At the r2SCAN level, orthorhombic Pt2LaSrGe4 (space group Amm2) shows a unscreened plasma energy of free electrons of 4.42 eV, a least unscreened plasma energy over polarisations of 2.49 eV, a lowest plasmon of 13.12 eV, a sunlight absorbed by an opaque piece of 45 %, a daylight through a 10 nm film of 33 % and a width of hyperbolic range of 0.00 eV.
At the r2SCAN+rVV10 level, trigonal Ni3CaSr (space group P3m1) shows a unscreened plasma energy of free electrons of 3.38 eV, a least unscreened plasma energy over polarisations of 2.69 eV, a lowest plasmon of 7.84 eV, a plasmonic quality −ε1/ε2 at 633 nm of 0.63, a sunlight absorbed by an opaque piece of 41 % and a daylight through a 10 nm film of 46 %.
According to r2SCAN, trigonal Ga2Au2ScSr (space group P-3m1) has a unscreened plasma energy of free electrons of 4.15 eV, a least unscreened plasma energy over polarisations of 2.80 eV, a lowest plasmon of 12.37 eV, a sunlight absorbed by an opaque piece of 49 %, a daylight through a 10 nm film of 26 % and a width of hyperbolic range of 0.00 eV.
According to r2SCAN, orthorhombic CuRhMn2 (space group Pmm2) has a unscreened plasma energy of free electrons of 3.32 eV, a least unscreened plasma energy over polarisations of 2.57 eV, a lowest plasmon of 11.06 eV, a sunlight absorbed by an opaque piece of 41 %, a daylight through a 10 nm film of 17 % and a width of hyperbolic range of 0.00 eV.
According to r2SCAN, orthorhombic Zn3Pd4Ti (space group Pmma) has a unscreened plasma energy of free electrons of 3.45 eV, a least unscreened plasma energy over polarisations of 2.70 eV, a lowest plasmon of 11.81 eV, a sunlight absorbed by an opaque piece of 40 %, a daylight through a 10 nm film of 19 % and a width of hyperbolic range of 0.00 eV.
According to r2SCAN, tetragonal TaY4N5 (space group I4) has a unscreened plasma energy of free electrons of 4.66 eV, a least unscreened plasma energy over polarisations of 4.46 eV, a lowest plasmon of 2.01 eV, a width of clear window above plasmon of 0.00 eV, a plasmonic quality −ε1/ε2 at 633 nm of 0.71 and a sunlight absorbed by an opaque piece of 46 %.
At the r2SCAN level, tetragonal Pt2MgScCa (space group I-4m2) shows a unscreened plasma energy of free electrons of 3.98 eV, a least unscreened plasma energy over polarisations of 3.46 eV, a lowest plasmon of 10.33 eV, a sunlight absorbed by an opaque piece of 47 %, a daylight through a 10 nm film of 37 % and a width of hyperbolic range of 0.00 eV.
According to r2SCAN, monoclinic Sc5CuS4 (space group C2/m) has a unscreened plasma energy of free electrons of 2.60 eV, a least unscreened plasma energy over polarisations of 2.30 eV, a lowest plasmon of 12.21 eV, a plasmonic quality −ε1/ε2 at 633 nm of 0.66, a sunlight absorbed by an opaque piece of 45 % and a daylight through a 10 nm film of 51 %.
According to r2SCAN, BaSrPt8B2 (space group P6/mmm) has a unscreened plasma energy of free electrons of 3.78 eV, a least unscreened plasma energy over polarisations of 3.17 eV, a lowest plasmon of 21.71 eV, a sunlight absorbed by an opaque piece of 43 %, a daylight through a 10 nm film of 25 % and a width of hyperbolic range of 0.00 eV.
At the r2SCAN level, Co5SiB2 (space group I4/mcm) shows a unscreened plasma energy of free electrons of 3.54 eV, a least unscreened plasma energy over polarisations of 3.38 eV, a lowest plasmon of 23.45 eV, a sunlight absorbed by an opaque piece of 44 %, a daylight through a 10 nm film of 23 % and a width of hyperbolic range of 0.00 eV.
At the r2SCAN level, orthorhombic Ga5InRh6 (space group Cmmm) shows a unscreened plasma energy of free electrons of 4.92 eV, a lowest plasmon of 18.85 eV, a sunlight absorbed by an opaque piece of 47 %, a daylight through a 10 nm film of 27 %, a width of hyperbolic range of 0.00 eV and a mean interband ε2 from 800 to 2500 nm of 18.
At the r2SCAN level, monoclinic Ga3RhHf2 (space group Cm) shows a unscreened plasma energy of free electrons of 3.55 eV, a least unscreened plasma energy over polarisations of 3.16 eV, a lowest plasmon of 15.24 eV, a sunlight absorbed by an opaque piece of 45 %, a daylight through a 10 nm film of 26 % and a width of hyperbolic range of 0.00 eV.
At the r2SCAN level, rhombohedral La3Ca2 (space group R-3m) shows a unscreened plasma energy of free electrons of 2.50 eV, a lowest plasmon of 9.18 eV, a plasmonic quality −ε1/ε2 at 633 nm of 0.70, a sunlight absorbed by an opaque piece of 34 %, a daylight through a 10 nm film of 31 % and a width of hyperbolic range of 0.00 eV.
According to r2SCAN, FeAgZn4 (space group P4/mmm) has a unscreened plasma energy of free electrons of 7.32 eV, a least unscreened plasma energy over polarisations of 6.96 eV, a lowest plasmon of 12.05 eV, a plasmonic quality −ε1/ε2 at 633 nm of 0.45, a sunlight absorbed by an opaque piece of 30 % and a daylight through a 10 nm film of 21 %.
According to r2SCAN, Heusler InAg2Ho has a unscreened plasma energy of free electrons of 4.99 eV, a lowest plasmon of 11.85 eV, a sunlight absorbed by an opaque piece of 43 %, a daylight through a 10 nm film of 24 % and a mean interband ε2 from 800 to 2500 nm of 19.
According to r2SCAN, tetragonal AuNiZr4 (space group P4/mcc) has a unscreened plasma energy of free electrons of 2.49 eV, a least unscreened plasma energy over polarisations of 2.26 eV, a lowest plasmon of 15.62 eV, a plasmonic quality −ε1/ε2 at 633 nm of 0.49, a sunlight absorbed by an opaque piece of 34 % and a daylight through a 10 nm film of 26 %.
According to r2SCAN, LaScNi2 (space group R-3m) has a unscreened plasma energy of free electrons of 3.93 eV, a least unscreened plasma energy over polarisations of 3.39 eV, a lowest plasmon of 11.31 eV, a plasmonic quality −ε1/ε2 at 633 nm of 0.34, a sunlight absorbed by an opaque piece of 41 % and a daylight through a 10 nm film of 25 %.
According to r2SCAN, tetragonal AgHfSc2 (space group P4/mmm) has a unscreened plasma energy of free electrons of 3.80 eV, a least unscreened plasma energy over polarisations of 2.95 eV, a lowest plasmon of 12.69 eV, a plasmonic quality −ε1/ε2 at 633 nm of 0.40, a sunlight absorbed by an opaque piece of 40 % and a daylight through a 10 nm film of 33 %.
At the r2SCAN level, cubic CoMg3Y3 (space group Fd-3m) shows a unscreened plasma energy of free electrons of 2.16 eV, a lowest plasmon of 12.09 eV, a plasmonic quality −ε1/ε2 at 633 nm of 0.62, a sunlight absorbed by an opaque piece of 33 %, a daylight through a 10 nm film of 31 % and a mean interband ε2 from 800 to 2500 nm of 44.
According to r2SCAN, tetragonal In2Pt9Mg (space group P4/mmm) has a unscreened plasma energy of free electrons of 4.75 eV, a least unscreened plasma energy over polarisations of 4.03 eV, a lowest plasmon of 22.88 eV, a sunlight absorbed by an opaque piece of 36 %, a daylight through a 10 nm film of 13 % and a width of hyperbolic range of 0.00 eV.
At the r2SCAN+U level, SrTi2Nb2O6 (space group P4/mmm) shows a unscreened plasma energy of free electrons of 1.94 eV, a least unscreened plasma energy over polarisations of 0.93 eV, a lowest plasmon of 1.03 eV, a width of clear window above plasmon of 0.00 eV, a sunlight absorbed by an opaque piece of 59 % and a daylight through a 10 nm film of 36 %.
At the r2SCAN level, Sc4SiSe2S (space group P2/m) shows a unscreened plasma energy of free electrons of 3.98 eV, a least unscreened plasma energy over polarisations of 3.35 eV, a lowest plasmon of 18.22 eV, a sunlight absorbed by an opaque piece of 57 %, a daylight through a 10 nm film of 42 % and a width of hyperbolic range of 0.00 eV.
According to r2SCAN, orthorhombic Co3Fe5 (space group Immm) has a unscreened plasma energy of free electrons of 6.36 eV, a least unscreened plasma energy over polarisations of 6.08 eV, a lowest plasmon of 6.92 eV, a plasmonic quality −ε1/ε2 at 633 nm of 0.08, a sunlight absorbed by an opaque piece of 38 % and a daylight through a 10 nm film of 25 %.
According to r2SCAN, trigonal Hf4CP2N (space group P-3m1) has a unscreened plasma energy of free electrons of 3.93 eV, a least unscreened plasma energy over polarisations of 2.54 eV, a lowest plasmon of 20.37 eV, a sunlight absorbed by an opaque piece of 48 %, a daylight through a 10 nm film of 28 % and a width of hyperbolic range of 0.08 eV.